Simulation summary

According to LAK on r2SCAN geometries, an In atom (bonded to 6 O; 3.91 Å from the defect) at interstitial H (charge -1; as H on metal; nearest metals In at 1.8 Å, In at 2.3 Å, Ga at 2.4 Å, Ga at 2.6 Å and Ga at 2.9 Å) in amorphous In-Ga-O with In:Ga = 3:1 (remark: such values missed their lab check, which had only other elements; a learned potential made the glass; it may ionize in a larger cell; usually not the lowest form at this charge; the sign means little, as η is near 1) has a nuclear quadrupole interaction constant C_Q(¹¹⁵In) of 170 MHz.

At the ωB97X-D3(BJ) level, the complex of InCl2F with SiClF3 formed when InCl3 and SiF4 exchange ligands in the gas phase (singlet spin state) shows an In-Cl bond length (bond that breaks during the reaction) of 3.99 Å, a Mayer bond order of the In–Cl bond broken in the reaction of 0.00, a Si-F bond length (bond that breaks during the reaction) of 2.96 Å, a Mayer bond order of the Si–F bond broken in the reaction of 0.05, an In–F separation for the bond created by the reaction of 1.95 Å and an indium-fluorine bond order from Mayer analysis for the bond that the reaction forms of 0.78.

According to ωB97M-V/SMD//B3LYP-D4, the aqueous cleavage of the Si-O bond of Si(OH)F2-OH by HF2⁻ with NH4⁺ (with 3 extra water molecules treated explicitly, 1 mol L⁻¹ preassembled etchant, via an associative pathway) (remark: this method missed its lab check) has a G(reactant complex) − G(separated reactants) at 25 °C of 11.9 kJ mol⁻¹, a Gibbs free energy of the first transition state (Si-F bond formation and H transfer) relative to the separated reactants at 25 °C of 25.8 kJ mol⁻¹, a free energy of intermediate 1 (adduct) at 25 °C with respect to the separated reactants of -6.6 kJ mol⁻¹, a Gibbs free energy of the second intermediate (adduct) relative to the separated reactants at 25 °C of 11.5 kJ mol⁻¹, a free energy of the third transition state (Si-O bond breaking) with respect to the isolated reactants at 25 °C of 26.7 kJ mol⁻¹ and a Gibbs free energy change from the separated reactants to the product complex at 25 °C of -22.4 kJ mol⁻¹.

At the DFT-HSE06 level, interstitial H in amorphous In-W-O with an In/W atomic ratio of 5/1 (remark: a learned potential made the glass; probably too shallow; leaves out levels buried in the valence band) shows a std. dev. over sites of the occupied H KS level, charge -1 of 0.22 eV.